First-principles data

Formula	Space group	Case	Functional	Result
L12 NbRu3	Pm-3m	Sc substituting for Ru, 1 in 24	DFT-HSE06	average DOS within approximately ±0.4 eV of the Fermi level 0.843 states/eV per atom
Pd3Au2Al	C2/m	neutral Al vacancy, 36-atom cell	MS-B86bl	average DOS within approximately ±0.4 eV of the Fermi level 0.350 states/eV per atom
UCo₂Ge₂	Cmmm, no. 65	-	DFT-HSE06	average DOS within approximately ±0.4 eV of the Fermi level 0.380 states/eV per atom; spin polarization around the Fermi energy -14.89 %; largest local spin magnetic moment μ_spin 2.310 μ_B
TaNi₂Ge₃	P4/mmm, no. 123	-	BEEF-vdW	average DOS within approximately ±0.4 eV of the Fermi level 0.576 states/eV per atom
AlB2-type magnesium diboride	P6/mmm, no. 191	point defect P(B), 1 in 48	DFT-r2SCAN	average DOS within approximately ±0.4 eV of the Fermi level 0.205 states/eV per atom
La₃Au₈Al₃	P1̄, no. 2	neutral point defect V(Au) (site 1 of 4), 28-atom cell	SOGGA	average DOS within approximately ±0.4 eV of the Fermi level 0.550 states/eV per atom
Cu₂BiO₄	C2/c, no. 15	point defect Sn(Bi), 1 in 4	DFT-HSE06	average DOS within approximately ±0.4 eV of the Fermi level 0.104 states/eV per atom; spin polarization around the Fermi energy 73.92 %; net spin magnetisation per cell 5 μ_B; largest local spin magnetic moment μ_spin 0.700 μ_B
TaNb2CN2	P-6m2	-	r2SCAN+SOC	average DOS within approximately ±0.4 eV of the Fermi level 0.324 states/eV per atom